Computed values

At the r2SCAN+rVV10 level, a shorted capacitor of tetragonal (P4mm) PbTiO3 (001) on SrO-ended SrRuO3(001) and under Ir(001) (17 cation planes thick, ending in TiO2, cubic perovskite SrRuO3 and fcc Ir strained to fit the film, abrupt single-domain model, polarized away from the top interface, reached by spontaneous reversal from the opposite polarity, at the interface that the polarization points away from) (remark: not checked against measurements; the film reconstructed here) shows an areal density of O(film)–Ir(electrode) contacts of 13.3 per nm², a minimum distance between O in the film and Ir in the electrode of 2.04 Å, an avg. contact length, film O to electrode Ir of 2.04 Å, an areal density of Ti(film)–Ir(electrode) contacts of 26.6 per nm², a minimum distance between Ti in the film and Ir in the electrode of 2.98 Å and an avg. contact length, film Ti to electrode Ir of 2.98 Å. At the r2SCAN+rVV10 level, a shorted capacitor of polar (Pca21) Hf0.5Zr0.5O2 (111) between Ir(111) electrodes (6 cation planes thick, ordered alloy, fcc Ir strained to fit the film, abrupt single-domain model, polarization counted from cubic fluorite, with 1/2 O removed for each outermost cation at its top interface, polarized toward the top interface, at the interface that the polarization points away from) (remark: not checked against measurements) shows an areal density of O(film)–Ir(electrode) contacts of 8.8 per nm², a minimum distance between O in the film and Ir in the electrode of 1.98 Å, an avg. contact length, film O to electrode Ir of 2.16 Å, an areal density of Hf(film)–Ir(electrode) contacts of 15.5 per nm², a minimum distance between Hf in the film and Ir in the electrode of 2.99 Å and an avg. contact length, film Hf to electrode Ir of 3.44 Å.